- clean monoclinic HfO2(-111) surface, surface Hf atom (bonded to 6 O, and to N of the adsorbate; 0.9 Å below the adsorbate-free surface's top heavy atom; one of 3 alike) beside the adsorbed product of the step Sn(NMe2)4 → Sn(NMe2)3* + NMe2*, surface coverage 0.76 nm⁻²: r2SCAN ΔSCF on r2SCAN+rVV10 geometries (remark: its lab check passed, but had no case like this; the product may have lower forms; less sure for a transition metal in a compound) Hf 4f7/2 chemical shift referenced to the substrate's own Hf 4f7/2 line 0.03 eV, initial-state contribution to the substrate-referenced hafnium 4f7/2 binding-energy shift 0.03 eV, final-state term of ΔEB(Hf 4f7/2) relative to the substrate peak 0.00 eV